We ran r2SCAN on PbSnTe<sub>2</sub> in R-3m (temperature: 600, doping: 19) and found that its calculated band gap with spin-orbit coupling, negative for an overlap is 0.02 eV.